DFT results

## the gas-phase reaction CaBr2 → CaBr + Br
r²SCAN-D4//PBE0-D3(BJ) results
remark: not checked against measurements
bond-breaking enthalpy at 298 K: 431.4 kJ/mol